AM05 gives WGe (P-6m2) a density of states N(E) averaged over approximately E_F ± 0.2 eV of 0.309 states/eV per atom and a mean Fermi velocity ⟨v_F⟩ of 4.759 10⁵ m/s.